Simulation summary

When cubic iron trifluoride (P4_332, #212) is calculated with r2SCAN+U, the D_calc is 3.13 g/cm³ and the decomposition energy ΔEd (compound minus competing phases) is 90 meV per atom. As measured, FeF3 (hexagonal) has a density of 3.52 g/cm³.

When GdH2Br (R-3m) is calculated with r2SCAN+rVV10, the mean atomic volume is 16.1 Å^3/atom.

We ran HSE06 on tetragonal thorium nitride fluoride (P4/nmm, #129) and found that its net magnetization is 0.00 μB/atom.

When orthorhombic ordered Hg0.5Zn0.5F2 (Cmmm, #65) is calculated with HSE06, the calculated min. direct gap is 3.42 eV.

We ran PBEsol on orthorhombic Th2GeO6 (Ccce, #68) and found that its calculated min. direct gap is 4.19 eV.

We ran r2SCAN+rVV10 on stannite CCdTS and found that its calculated band gap Eg is 0.29 eV. In the lab, it shows a band gap of 1.4 eV (tetragonal).

We ran r2SCAN on hexagonal Cs3PdC3N3 (P-62m, #189) and found that its net magnetization is 0.00 μB/atom.

We ran r2SCAN on tetragonal AuSrF (P4/nmm, #129) and found that its shear elastic modulus is 10 GPa and its Young's modulus of elasticity is 29 GPa.

When cubic sodium selenoantimonate is calculated with HSEsol, the calculated min. direct gap is 1.99 eV, the D_calc is 4.12 g/cm³ and the decomposition energy ΔEd (compound minus competing phases) is -7 meV per atom.

We ran r2SCAN on cubic TlCa2Rb (Fm-3m, #225) and found that its calculated band gap Eg is 0.00 eV.

When K2MnIrO6 (R3) is calculated with r2SCAN, the maximum local magnetic moment is 2.42 Bohr magnetons and the volume magnetization μ0M is 0.00 T.

When hexagonal calcium carbonate (P-62c, #190) is calculated with optB86b-vdW, the D_calc is 2.65 g/cm³ and the decomposition energy ΔEd (compound minus competing phases) is 37 meV per atom. As measured, CaCO3 (R-3c) has a density of 2.7 g/cm³ (298 K).